Computed values

- amorphous 1:3:2 indium-gallium-zinc oxide, O atom (neighbours Ga at 2.01 Å (which has 5 O), Zn at 2.04 Å (4 O), In at 2.20 Å (4 O), In at 2.20 Å (5 O); 3.93 Å from the defect) at an O vacancy holding one H (charge 0; as H on metal; the missing O was bonded to 1 In and 2 Ga; nearest metals Ga at 1.8 Å, Ga at 2.0 Å, In at 2.4 Å, Zn at 3.3 Å and In at 3.6 Å): HSE06 on r2SCAN geometries (remark: a learned potential made the glass; this form is never the stable one in HSE06) net s spin on the atom (in its PAW sphere) 0.015 electrons, net p spin on the atom (in its PAW sphere) 0.099 electrons
- hydroxylated (0001) surface of α-Al2O3 at a bridging OH coverage of 15.3 nm⁻², band of the bend of OH bonded to two Al and Zn (the 2nd highest in wavenumber of 3 such; one mode per cell) at the reacting site after the step O-SiMe3* + ZnEt2 → O-ZnEt* + SiMe3Et (earlier: SiMe3(NMe2) binds at O-H and loses NMe2 as HNMe2), simulation cell of 1.4 nm²: GGA-PBEsol (remark: not checked against measurements; another conformer than in r2SCAN+rVV10; the product may have lower forms; rough, from few k-points) infrared intensity (per cell, summed over both in-plane directions) 43 km/mol
- dissociation of adsorbed CH3CH(CH3)OH into adsorbed CH3CH(CH2)OH and H on F-precovered Ru(0001) (11.8 F atoms per nm²), A = 1.02 nm²: harmonic transition-state theory on optB88-vdW//rev-vdW-DF2 (remark: the same calculation in rev-vdW-DF2 missed its lab check on clean surfaces' barriers; the barrier may be too high, as the path starts above the reactants' lowest state; any barrier to entering the layer is left out; may be too fast, as any rise to the separated fragments isn't counted) log10 of the reaction probability per collision from the gas (300 °C, if the layer doesn't block it) -4.4
- bare Rh(111), band of the rock of CH2 bonded to C and Zn (one mode per cell) at the reacting site after the step ZnEt2 → ZnEt* + Et*, 1.0 nm² cell: r2SCAN+rVV10 (remark: such values missed their lab check in r2SCAN+rVV10; the product may have lower forms) harmonic wavenumber 601 cm-1, harmonic wavenumber with D in place of H 451 cm-1
- Si dangling bond back-bonded to three C atoms near the Al2O3/4H-SiC(0001) interface, 0.8 Å into the 4H-SiC from interface 1, the Si face, (0001), of 4H-SiC against Al2O3, total charge 0, reaction: Si• + NH3 → Si-NH2 + H: r2SCAN+rVV10 (remark: one path at one site in one model; an end point may not be fully relaxed; more than one step, with one saddle converged; the path dips below its start; not checked against measurements) forward barrier 0.56 eV
- monoclinic hafnium(IV) oxide, barium-fluorine pair (Ba(Hf)–F(i)), charge 0, spin 1/2, about C1 symmetry, nucleus: Ba with 1 F at 2.40 Å and 7 O at 2.41 to 2.70 Å, part of the defect, 2.43 Å from the atom with the most spin: DD-PBE0 on HSE06 geometries (remark: a lower, rearranged state exists) quadrupole coupling eQVzz/h of ¹³⁷Ba 95.6 MHz, net spin on the atom (in its Voronoi cell) 0.036 electrons
- (101) face of alpha-cristobalite SiO2 carrying 4.9 hydroxyls per square nanometre as single silanols, C atom (in C6H15O6Si; bonded to 2 H, O and C; one of 2 alike) of the adsorbed product of the step O-Si(OEt)3* + O3 → O-Si(OEt)2(OCHMe-OOOH)* (earlier: Si(OEt)4 binds at O-H and loses OEt as EtOH), adsorbed at a surface density of 0.61 × 10¹⁴ per cm²: PBEsol ΔSCF on r2SCAN+rVV10 geometries (remark: not checked against measurements; the product may have lower forms) core-level C 1s binding-energy shift (relative to C bonded to 2 H, O and C in gaseous Si(OEt)4) 0.33 eV
- o-Hf0.5Zr0.5O2(100)/a-SiO2 heterostructure, O atom (bonded to 2 Hf at 1.99 to 2.66 Å and 1 Zr at 2.02 Å; 2.9 Å from the defect's centre; 3.1 Å into the orthorhombic Hf0.5Zr0.5O2 from the interface) at an O vacancy (charge 0; 4.5 Å into the orthorhombic Hf0.5Zr0.5O2 from the interface) in a stack: PBEsol ΔSCF on HSE06 geometries (remark: atoms' shifts narrowly missed their lab check; one small model of the interface; the alloy is an ordered stand-in) core-level O 1s binding-energy shift (relative to the same atom without the defect) -0.12 eV, initial-state part of the O 1s shift (relative to the same atom without the defect) -0.03 eV, final-state (screening) part of the O 1s shift (relative to the same atom without the defect) -0.09 eV
- WCl5 adsorbed on Ge(100)-(2×1), with one H on each dimer atom, coverage 0.78 per nm², intact: r2SCAN+rVV10 deformation energy of the surface 0.17 eV, deformation energy of the adsorbate 0.33 eV, interaction energy of the deformed adsorbate and surface -1.40 eV, nonlocal dispersion term of the adsorption energy -0.49 eV, zero-point energy change on adsorption 0.02 eV, highest harmonic wavenumber of the adsorbate 386 cm-1
- gas-phase dissociative ionization e⁻ + BMe2(dmp) → BMe(dmp) + CH3⁺ + 2 e⁻, dmp: 3-dimethylaminopropyl: PBE0-D3(BJ)//ωB97X-D3(BJ) (remark: not checked against measurements) thermochemical threshold energy at 0 K 13.86 eV
- aqueous cleavage of the Ti-N bond of Ti(NH2)3-NHTi(NH2)3 (a cluster model of a nitrogen-rich nitride of Ti) by HF2⁻, 3 additional explicit H₂O, etchant at 1 mol L⁻¹, path starting with binding of the new group at the metal center: LC-ωPBE-D3(BJ)/SMD//B3LYP-D4 (remark: this method missed its lab check; the change with temperature is unreliable; rough, as its top isn't a saddle; the metal has fewer neighbors than in many solids, so may react far more easily than its film; the metal may hold too few waters; ωB97M-V's barriers on metals are below measured ones; forms with a further bridge, which can be much lower, were left out) log10 of the Eyring rate per bond in s⁻¹ (80 °C, 1 mol/L of etchant) 5.6
- InP in P63mc, wurtzite structure, in shear on (10-10) along [-12-10], other stresses relaxed: r²SCAN true shear stress (at 1.4% shear strain) 0.47 GPa, true shear stress (at 3.5% shear strain) 1.17 GPa, true shear stress (at 7% shear strain) 2.30 GPa, true shear stress (at 10.5% shear strain) 3.31 GPa, true shear stress (at 14% shear strain) 4.20 GPa, true shear stress (at 17.5% shear strain) 4.90 GPa
- the CsCl-type RuAl(110) / one sheet of h-BN / CsCl-type RuAl(110) junction, listed from the bottom up, matched at 5:12:5 surface cells, strained by up to 1.4%, each crystal's close-packed rows turned from the last one's by 5° then 5°, taking the sheet's zigzag rows: vdW-DF-cx (remark: the same calculation in r2SCAN missed its lab check; an idealized interface; a layer is distorted or partly rebuilt) work of adhesion (between the lower RuAl and the h-BN) 0.97 J/m²
- Si0.5Ge0.5(100)-(2×1), with one Cl on each dimer atom, C atom (in C5H5; bonded to H and 2 C; one of 3 alike) of reacted MgCp2 (turned into C10H10ClMg (with Cl from the slab, on Cl and Si)), coverage 0.82 per nm²: PBEsol ΔSCF on r2SCAN+rVV10 geometries (remark: not checked against measurements; one random arrangement of the alloy; other products may be lower; less sure, as electrons probably drifted into a level that the hole pulls down) core-level C 1s binding-energy shift (relative to C bonded to H, 2 C and Mg in gaseous MgCp2) -0.41 eV
- Mo(acac)3* ⟶ Mo(CH3C(O)CC(CH3)O)(acac)2* + H* over Mo(110) at a precoverage of 9.1 O nm⁻², 1.75 nm² cell, acac: acetylacetonate: r2SCAN+rVV10//rev-vdW-DF2 (remark: the same calculation in rev-vdW-DF2 missed its lab check on clean surfaces' barriers; the barrier may be too high, as the path starts above the reactants' lowest state) activation barrier from the adsorbed reactant 0.97 eV, energy of the transition state relative to the gas-phase reactant -3.76 eV, energy of the transition state less that on the clean surface, both relative to the gas 2.65 eV
- MgZnO2 in space group Pmc2₁ with 1.56% F substitution on the O sublattice, 6.6×10²⁰ cm⁻³, ordered alloy, periodic array of neutral dopants, site beside 2 Mg and 2 Zn, at the undoped r2SCAN lattice, site symmetry m, no spin-orbit coupling: r²SCAN (remark: not checked against measurements; another form is close in energy, and other methods may prefer it) shift on doping of the lowest level into which the valence band edge splits -0.059 eV, spectral weight of the lowest level into which the valence band edge splits 29 %, shift on doping of the second-lowest level into which the valence band edge splits 0.020 eV, spectral weight of the second-lowest level into which the valence band edge splits 62 %
- ordered Hf0.5Zr0.5O2 in Pc, substitutional chromium on the hafnium site (Cr(Hf)), polar orthorhombic phase, Hf and Zr in alternate (001) planes, charge 0, spin 1, about C1 symmetry, nucleus: Cr with 6 O at 1.79 to 2.15 Å, part of the defect and with the most spin: HSE06 (remark: not checked against measurements) quadrupole coupling eQVzz/h of ⁵³Cr 25.8 MHz, field-gradient asymmetry η 0.75
- CH3C(C)NC adsorbed on Al/Co-terminated CoAl(110) precovered with 2.2 I per nm², 0.91 nm² cell: optB88-vdW//rev-vdW-DF2 (remark: the same calculation in rev-vdW-DF2 missed its lab check on clean surfaces; the program warned about an electronic state) change in adsorption energy from the clean surface (positive if weaker) -0.07 eV
- the aqueous cleavage of the Si-N bond of Si(CH3)2(NH2)-NHSiH3 (a cluster model of SiCN) by HF with H3PO4, 3 further explicit waters, etchant at 1 mol/L, its parts already together, associative path: ωB97M-V/SMD//B3LYP-D4 (remark: this method missed its lab check; the vibrations don't confirm a saddle) Gibbs energy of the third transition state relative to the separated reactants (Si-N breaks, 25 °C) -29.8 kJ/mol
- aqueous equilibrium [Ce(C2H5NO2)(OH)(H2O)5]³⁺ + C2H4NO2⁻ ⇌ [Ce(C2H5NO2)2(OH)2(H2O)4]²⁺, ligand, in any protonation state: glycinate: ωB97M-V/SMD//B3LYP-D4 with 12 explicit outer waters (remark: this method missed its lab check; the method's mean absolute error on like measurements is 2.5 log units) log10 of the binding constant at 25 °C 7.4, standard Gibbs energy of reaction at 25 °C -42.0 kJ/mol
- reaction CH3C(O)CHC(CH2)O* → CH3C(O)CHCCH2* + O* on Si-terminated IrSi(011) (axes b < a < c) precovered with 2.5 OH per nm², A = 1.57 nm²: harmonic transition-state theory on rev-vdW-DF2 (remark: this method missed its lab check on clean surfaces' barriers) log10 of the forward rate constant in s⁻¹ (200 °C) 1.1, log10 of the forward rate constant in s⁻¹ (300 °C) 3.4, log10 of the forward rate constant in s⁻¹ (400 °C) 5.0, log10 of the backward rate constant in s⁻¹ (300 °C, per site at unit coverages) 8.8
- rhombohedral IGZO in R3m, substitutional silicon on the oxygen site (Si(O)), ordered supercell, O site with 1 Zn + 3 In neighbours, charge state +4, Si relaxed off-site (interstitial–vacancy-like), free-carrier scattering excluded, direction-averaged: r2SCAN + T-matrix and Boltzmann transport (remark: this method missed its lab check on dopants that give free carriers; the defect's scattering is probably a little low; rough, as it's largely extrapolated to long waves; the real, disordered material conducts heat much less well; rough, as an atom is too loosely held to be harmonic) lattice thermal conductivity at 300 K (1e21 defects/cm³) 4.81 W/(m K)
- amorphous In-Ga-Zn oxide (In:Ga:Zn = 1:4:1), O atom (bonded to 2 In and 2 Ga; 2.99 Å from the defect) at an O vacancy holding two H (charge 0; as two H on metals; the missing O was bonded to 1 In, 1 Ga and 2 Zn; nearest metals Zn at 1.9 Å, Zn at 2.0 Å, In at 2.2 Å, Ga at 2.3 Å and Ga at 3.6 Å): HSE06 on r2SCAN geometries (remark: such values missed their lab check; a learned potential made the glass; includes a lasting rearrangement of the glass) quadrupole coupling C_Q of ¹⁷O -2.80 MHz
- amorphous In-Ga-Zn oxide (In:Ga:Zn = 5:1:3), O atom (bonded to 4 In and 1 Zn; 2.76 Å from the defect) at an O vacancy holding one H (charge +1; as H on metal; the missing O was bonded to 2 In and 2 Zn; nearest metals Zn at 1.8 Å, In at 2.2 Å, In at 2.2 Å, Zn at 2.9 Å and Zn at 3.5 Å): r²SCAN (remark: such values missed their lab check; a learned potential made the glass) quadrupole coupling C_Q of ¹⁷O 3.86 MHz, field-gradient asymmetry η 0.24